r2SCAN meta-GGA gives an In atom (bonded to 6 O; 3.74 Å from the defect) at an O vacancy (charge +2; the missing O was bonded to 2 In and 2 Zn; nearest metals In at 2.0 Å, Zn at 2.5 Å, In at 2.6 Å, Zn at 3.1 Å and Zn at 3.3 Å) in reduced-density amorphous InGaZnO₄ (ρ = 5.53 g cm⁻³) (remark: not checked against measurements; a learned potential made the glass; includes a lasting rearrangement of the glass; without the cell's charged background, about 0.2 eV higher per unit of positive charge; with the core hole its sign may differ) an initial-state indium 1s core-electron binding energy minus its mean value in the film without defects of 0.08 eV and an In 1s binding energy shift in the initial-state approximation, relative to the same atom without the defect of 0.32 eV.
transition-state theory on rev-vdW-DF2//r2SCAN+rVV10 gives the reaction O-Hf(MeCp)2(OMe)* + H2O → O-Hf(MeCp)(OH)(OMe)* + MeCpH (co-reactant's ligand exchange; following O-H* + Hf(MeCp)2Me(OMe) → O-Hf(MeCp)2(OMe)* + CH4; the grafted Hf is bonded to one O of the surface) on OH-terminated α-cristobalite SiO₂(101), 4.9 single SiOH/nm² (1.63 nm² surface cell) (remark: r2SCAN+rVV10 missed its lab check on barriers; a higher saddle may lie on the way) a base-10 logarithm of the rate constant (s⁻¹) at 300 °C, with the adsorbed state as the initial state of 4.4 and a base-10 logarithm of the rate constant (s⁻¹) at 400 °C, with the adsorbed state as the initial state of 5.7.
one-shot HSE06 on r2SCAN+rVV10 orbitals and geometries predicts that a free-standing (011) slab of polar orthorhombic (Pca21) HfO₂ with 8 cation layers (polar axis [001], O → N on the + face and O → F on the − face, 1 each per 37 Å²) (remark: this method missed its lab check; the k-mesh can miss a band edge) has an E_vac − E_VBM(bulk) at the positive polar surface of 7.21 eV and a bulk-based ionization potential (IP) of the negative polar face of 7.39 eV.
detailed balance with unit sticking on r2SCAN+rVV10//rev-vdW-DF2 gives adsorbed CHCCHCHCCH on Ru(10-11) (remark: the same calculation in rev-vdW-DF2 missed its lab check on binding energies) a log10 k_des (s⁻¹) at 200 °C of -59.5, a log10 k_des (s⁻¹) at 300 °C of -45.6 and a log10 k_des (s⁻¹) at 400 °C of -35.9.
r2SCAN+rVV10 predicts that the etch step (*Si)(*SiF)SiF2 + HF(g) → (*SiF)SiF3 + *SiH (HF breaking the Si-Si back bond; once the site has reacted with 1 F2) on Si(110), with one F on each top Si atom (1.25 nm² cell) (remark: this method missed its lab check on barriers) has an E_a (from the adsorbed state) of 1.37 eV, an E(TS) − E(separated reactants) of 1.03 eV and a reverse barrier height of 3.04 eV.
r2SCAN on r2SCAN+rVV10 geometries gives one Ar atom in glassy Si₃N₄ (closest guest–host pair Ar···N at 2.51 Å, in one cell's bottleneck, bounded by a ring of 7 Si plus 7 N and centred 1.15 Å from the nearest atom of the glass without the guest) (remark: not checked against measurements; a learned potential made the glass; bonds of the glass change; a lower path may be missing) a percolation barrier for permeation through the glass, measured from the free gas of 7.55 eV and a diffusion barrier (highest point on the lowest-barrier path through the glass, relative to the lowest-energy site) of 6.10 eV.